Computed values

At the r2SCAN+rVV10 level, C3H15Cl3MnNO3P [P21] shows a mean Bader basin volume (N) of 12.4 Å³, a mean Bader basin volume (H) of 4.2 Å³, a mean Bader basin volume (Mn) of 10.7 Å³, a mean Bader basin volume (C) of 12.1 Å³, a mean Bader basin volume (P) of 4.9 Å³ and a mean Bader basin volume (O) of 17.2 Å³.
According to r2SCAN meta-GGA, Co2S3 [P-31c] has a mean Bader basin volume (Co) of 9.2 Å³ and a mean Bader basin volume (S) of 18.6 Å³.
At the r2SCAN+rVV10 level, AtBa2Bi [R-3m] shows a mean Bader basin volume (Ba) of 32.1 Å³, a mean Bader basin volume (Bi) of 62.9 Å³ and a mean Bader basin volume (At) of 63.0 Å³.
According to r2SCAN+rVV10, Al2GaTe3 [C2/m] has a mean Bader basin volume (Ga) of 22.7 Å³, a mean Bader basin volume (Al) of 10.4 Å³ and a mean Bader basin volume (Te) of 46.8 Å³.
According to r2SCAN meta-GGA, CsCl-type CdEr has a mean Bader basin volume (Er) of 18.8 Å³ and a mean Bader basin volume (Cd) of 31.2 Å³.
At the r2SCAN meta-GGA level, Mg2Pd9Zn [P4/mmm] shows a mean Bader basin volume (Mg) of 5.3 Å³, a mean Bader basin volume (Pd) of 17.5 Å³ and a mean Bader basin volume (Zn) of 11.2 Å³.
According to r2SCAN meta-GGA, Hf3Ni3Sb4 [I-43d] has a mean Bader basin volume (Hf) of 14.7 Å³, a mean Bader basin volume (Ni) of 14.8 Å³ and a mean Bader basin volume (Sb) of 24.1 Å³.
At the r2SCAN meta-GGA level, La4CuZn3 [P4/mmm] shows a mean Bader basin volume (La) of 25.3 Å³, a mean Bader basin volume (Cu) of 25.4 Å³ and a mean Bader basin volume (Zn) of 26.8 Å³.
At the r2SCAN meta-GGA level, WAlGe [F222] shows a mean Bader basin volume (W) of 21.5 Å³, a mean Bader basin volume (Al) of 6.8 Å³ and a mean Bader basin volume (Ge) of 16.7 Å³.
According to r2SCAN+rVV10, S2SeTeW2 [P3m1] has a mean Bader basin volume (W) of 14.1 Å³, a mean Bader basin volume (Te) of 26.7 Å³, a mean Bader basin volume (Se) of 23.7 Å³ and a mean Bader basin volume (S) of 22.0 Å³.
At the r2SCAN meta-GGA level, Rh2GaAl [P4/mmm] shows a mean Bader basin volume (Rh) of 18.7 Å³, a mean Bader basin volume (Ga) of 10.8 Å³ and a mean Bader basin volume (Al) of 5.2 Å³.
According to r2SCAN meta-GGA, LaLi3Se6Y2 [C2/m] has a mean Bader basin volume (Li) of 4.2 Å³, a mean Bader basin volume (La) of 21.4 Å³, a mean Bader basin volume (Y) of 15.1 Å³ and a mean Bader basin volume (Se) of 37.7 Å³.